Calculated properties

We ran r2SCAN+U on Co4Mg6Cu13Sb3O26 [#146] and found that its size of the spin polarisation at Fermi level is 98 %.